DFT results

V_O near the a-HfO2/a-SiO2 interface, d_int = 0.3 Å (in a-HfO2, from interface #1) | DFT-HSE06 (remark: one site in one model; shallow levels aren't counted; a lower structure may be missing) | equilibrium defect charge in the n-type limit, E_F = E_C of amorphous HfO2 -2 e